First-principles data

According to HISS, the (110) surface of Ti4AuIn3 [P4/mmm] (6.2 Å film) (remark: doubtful: it includes the strain energy of another functional's geometry) has a γ<sub>surf</sub> of 1.54 J/m^2.